When an O-vacancy defect near the Hf0.5Zr0.5O2(100) (orthorhombic)/Al2O3 (amorphous) interface (site in the amorphous Al2O3 film, 1.3 Å off interface 1, CN = 3 (Al)) is calculated with r²SCAN (remark: one site in one model; includes a wider rearrangement of the stack; not converged with the cell's size; a lower structure may be missing; the same calculation in HSE06 missed its lab check), the effective correlation energy U_eff at charge state +1 is -0.70 eV.